First-principles data

DD-r2SCAN run on monoclinic HfO2 (space group P21/c), iridium interstitial defect (Ir_i), total magnetic moment 0 μB for q = +1 and 1 μB for q = 0 (remark: one charge is never the lowest (negative U); the host also self-traps holes; such values missed their lab check) finished: vertical transition energy for radiative hole capture, initial charge state 0 = 3.39 eV, vertical valence-band-to-defect transition energy, initial charge +1 = 6.29 eV